DFT results

| compound | symmetry | case | theory | remark | result |
|---|---|---|---|---|---|
| reaction NH3* + O* → NH2* + OH* on Ru(10-15) precovered with 8.9 O per nm² | - | simulation cell of 1.35 nm² in the surface plane | r2SCAN+rVV10//rev-vdW-DF2 | not checked against measurements; the layer rearranges into a higher form than its reference, and a lower one may exist; the search may have missed a lower arrangement of the layer | reaction energy E_rxn, non-interacting separate adsorbates 0.17 eV |
| amorphous Si3N4 functionalized with fluorine at 4.3 atoms/nm² and NH at 4.3 groups/nm² | - | reaction F* + RuO4 → RuO4F* (bound by one of its O in the place of that F), lateral cell area: 1.16 nm² | r2SCAN+rVV10 | this method missed its lab check on barriers; a higher saddle may lie on the way; its edge-sharing tetrahedra may be unusually reactive; one patch of a glass that a learned potential made; the slab has a lower form | activation energy Ea referenced to the adsorbed state 1.40 eV; ΔETS (vs. separated reactants) 0.82 eV |
| clean Cu(111) single-crystal surface | - | ordered monolayer of the thiol C12H10S (R-SH → RS* + ½ H2, R = biphenyl-4-yl), packing density 5.21 molecules/nm², 2 per supercell | r2SCAN+rVV10 on rev-vdW-DF2 geometries | this kind of calculation missed its lab check; without the metal adatoms that real thiolates bind; such changes were mostly too negative | work function change upon coating -1.67 eV |
| the reaction CH3CH* → CH3C* + H* on Si-terminated TaSi2(10-12) | - | - | optB88-vdW//rev-vdW-DF2 | not checked against measurements | reaction energy E_rxn, non-interacting separate adsorbates -0.20 eV |
| beta-Ga2O3 | C2/m | P on O's site, charge +2, spin 1/2, on the O site with 3 Ga at a mean 1.91 Å, about C1 symmetry, nucleus: Ga with 5 O at 1.92 to 2.09 Å and 1 P at 2.38 Å, 2.38 Å from the atom with the most spin | DD-PBE0 on HSE06 geometries | this charge is never the stable one; the isotropic part lacks core polarization | A_iso(⁶⁹Ga) 142 MHz; dipolar hyperfine coupling T(⁶⁹Ga) (A∥ = A_iso + 2T) 13.8 MHz |
| the gas-phase abstraction Rh(MeCp)(chd) + H → Rh(cyclo[C(CH2)CHCHCHCH])(chd) + H2 | - | chd: 1,3-cyclohexadiene | r2SCAN-D4//ωB97X-D3(BJ) | the same calculation in ωB97M-V missed its lab check on activation energies | H(TS) − H(separated reactants) at 298 K on the doublet (S = 1/2) surface -4.8 kJ mol⁻¹ |
| amorphous In-Ga oxide (In:Ga = 3:1) | - | O atom (bonded to 4 In; 3.22 Å from the defect) at an O vacancy holding one H (charge -1; as H on metal; the missing O was bonded to 3 In and 1 Ga; nearest metals Ga at 1.6 Å, In at 2.3 Å, In at 2.6 Å, In at 3.0 Å and In at 3.6 Å) | HSE06 on r2SCAN geometries | such values missed their lab check; a learned potential made the glass; it may ionize in a larger cell; metals trap two of the electrons, and in HSE06 such forms are almost never as stable as charge +1 | NQCC C_Q for ¹⁷O -2.46 MHz |
| Si-I | - | antimony–zinc defect pair (Sb_Si–Zn_Si), charge -1, atom: Sb with 3 Si at 2.54 to 2.55 Å and 1 Zn at 2.57 Å, part of the defect | r2SCAN ΔSCF | such values missed their lab check, which had only other elements; one k-point can split like atoms by about 0.3 eV | ΔEB(Sb 3d) relative to Sb_Si (q = +1) -1.16 eV; Sb 3d initial-state CLS vs. Sb_Si (q = +1) -1.19 eV; final-state screening term in ΔEB(Sb 3d) relative to Sb_Si(q = +1) 0.03 eV |